First-principles data

r2SCAN+rVV10 predicts that one Pb atom on a free-standing trigonal-prismatic (1H) MoSe₂ monolayer missing one Se atom from its upper face (relaxed adsorption geometry, approach from above, periodic sheet of 80 atoms) has a highest occupied level relative to vacuum on the atom side of -5.17 eV and a lowest unoccupied molecular orbital (LUMO) energy with respect to the vacuum on the atom's side of the sheet of -4.52 eV. ωB97M-V/SMD//B3LYP-D4 gives H₂O₂ + Y(OH)₂(OYF₂(H₂O))(H₂O) → YF₂(OOH)(H₂O) + Y(OH)₃(H₂O) in aqueous solution (1 M undissociated species in pure water, implicit solvent only) (remark: checked against only a few measurements) a ΔG_rxn at 25 °C of 22.1 kJ mol⁻¹ and an electronic reaction energy of 37.2 kJ mol⁻¹. r2SCAN+rVV10 predicts that initially clean Al(110) after adsorption of 1.1 N atoms per nm² (0.90 nm² supercell) has a broken back-bond count per simulation cell of 0.0. r2SCAN+rVV10 predicts that the reaction Ta(NtBu)(NMe2)3 → Ta(NtBu)(NMe2)2* + NMe2* (Ta(NtBu)(NMe2)3 = (tert-butylimido)tris(dimethylamido)tantalum) at a full inhibitor layer of aniline (bound by aniline → C6H6N* + ½ H2; 2.0 per nm²) on bare W(110) (1.48 nm² cell) (remark: not checked against measurements) has a transition-state level, with the zero of energy at the separated reactants of -0.58 eV, an activation barrier from the adsorbed state of 0.57 eV, an E_TS(inhibited) − E_TS(uninhibited), each at its best site of 3.74 eV and an energy change of reaction from isolated reactants to adsorbed products of -1.33 eV. rev-vdW-DF2//r2SCAN+rVV10 predicts that the reaction Ru(EtCp)* + H2 → RuH* + EtCpH on amorphous SiO2 with 4.1 OH per nm², carrying the product of O-H* + Ru(EtCp)(dmpd) → O-Ru(EtCp)* + Hdmpd (surface cell area 1.45 nm²) (remark: not checked against measurements; one patch of a glass that a learned potential made; the precursor's own reaction is doubtful; the reference surface isn't in its lowest form; the reference surface relaxed to a lower form; the slab has a lower form) has an energy change of reaction from isolated reactants to adsorbed products of -0.02 eV. PBE0-D3(BJ) gives the gas-phase reaction SeMe2 + H2O → SeMe(OH) + CH4 an imaginary frequency of the transition state (absolute value) of 1796 1/cm, a r‡(O···H), breaking of 1.294 Å, a r‡(Se···C), breaking of 2.575 Å, a C···H separation in the TS structure for the nascent bond of 1.314 Å and a Se···O separation in the TS structure for the nascent bond of 2.148 Å. HISS gives interstitial Hf near the interface of monoclinic HfO2(001) on amorphous SiO2 (1.1 Å into the amorphous SiO2 from interface 2, bonded to 5 O at charge +4, bonded to 6 O at charge -2) (remark: one site in one model; includes a wider rearrangement of the stack; the defect moves or rebonds away from this site; the same calculation in HSE06 missed its lab check) a (+2/0) charge transition level above the VBM of monoclinic HfO₂ of 4.83 eV and a (0/-2) charge transition level above the VBM of monoclinic HfO₂ of 6.38 eV. r2SCAN predicts that an In atom (bonded to 5 O; 2.53 Å from the defect) at interstitial H (charge -1; as a hydroxyl; nearest metals In at 2.4 Å, In at 2.5 Å, In at 2.5 Å, In at 2.6 Å and In at 3.1 Å) in a-InGaZnO (In:Ga:Zn = 10:1:1) (remark: not checked against measurements; a learned potential made the glass; it may ionize in a larger cell; metals trap two of the electrons, and in HSE06 such forms are almost never as stable as charge +1; includes a lasting rearrangement of the glass; without the cell's charged background, about 0.2 eV higher per unit of positive charge; with the core hole its sign may differ) has an In 1s binding energy shift in the initial-state approximation, relative to the In mean in the pristine film of 0.54 eV and a defect-induced initial-state shift in the In 1s binding energy of the same atom of 0.42 eV. ωB97M-V/SMD//B3LYP-D4 predicts that the intermediate state in Si-O bond cleavage by OH⁻(aq) in SiO₂ represented by the cluster Si(OH)₃-OSi(OH)₃ (no further explicit waters, etchant at 1 mol/L, associative path; at this point: adduct) has a Si-O WBO (bond to leaving group) of 0.52, an IAO charge on the central Si atom of 1.87 e and an IAO-derived partial atomic charge on the O being displaced of -1.05 e. HISS gives the Cuᵢ defect in monoclinic HfO₂ (No. 14) (overall spin moment 1 μB when the defect charge is +2, 0 μB when it is +1) (remark: one vibration describes it poorly; the host also self-traps holes; such barriers missed their lab check, and real ones can be far lower) an E_b,p (classical, CC diagram, q = +1 before capture) of 0.54 eV and an activation barrier for capture of a hole at charge +1, Marcus model of 0.19 eV. HSE06 predicts that an O vacancy holding one H in amorphous In-Ga oxide (In:Ga = 1:2) (averaged across sites) (remark: a learned potential made the glass; not checked against measurements) has a vacancy-filling energy per H relative to H₂ gas, with charge 0 empty and +1 filled and the Fermi energy at the conduction-band minimum (negative if favorable) of -0.18 eV and a vacancy-filling energy per H relative to H₂ gas, with charge +2 empty and +1 filled and the Fermi energy at the conduction-band minimum (negative if favorable) of -0.64 eV. r2SCAN-D4/SMD//B3LYP-D4 predicts that the aqueous oxidation of the Si-Si bond of Si(OH)-Si at a corner of a ten-atom cage cut from silicon and capped with H, as on a (111) face (a cluster model of silicon) by HO2⁻ (3 further explicit waters, etchant at 1 mol/L, multistep oxidation) (remark: this method missed its lab check) has an overall free-energy barrier ΔG‡ (25 °C, largest climb from the reactants or any earlier minimum) of 41.2 kJ mol⁻¹ and a log₁₀(k_TST/s⁻¹) per bond (25 °C, [etchant] = 1 M) of 5.6.